α-cristobalite SiO2(101) with 4.9 single silanols per nm², reaction O-AlEt2* + NH3 → O-AlEt(NH2)* + C2H6 (co-reactant's ligand exchange; following O-H* + AlEt3 → O-AlEt2* + C2H6; the grafted Al is bonded to one O and one OH of the surface), 1.63 nm² cell | rev-vdW-DF2//r²SCAN+rVV10 (remark: r2SCAN+rVV10 missed its lab check on barriers) | activation barrier (from the adsorbed state) 0.76 eV | transition-state energy (relative to the separated reactants) -0.23 eV | reverse barrier (from the adsorbed products) 0.60 eV
Ge(111), with one H on each top Ge atom, etch step (*Ge)3GeH + HCl(g) → (*Ge)3GeCl + H2(g) (HCl replacing H), 1.25 nm² cell | HSE06-D3(BJ)//r²SCAN+rVV10 with a CCSD(T) cluster correction (remark: r2SCAN+rVV10 missed its lab check on barriers) | activation barrier (from the adsorbed state) 1.54 eV | transition-state energy (relative to the separated reactants) 1.41 eV | reverse barrier (from the adsorbed products) 2.11 eV | overall barrier (largest rise from any state to a later one, desorption included) 1.54 eV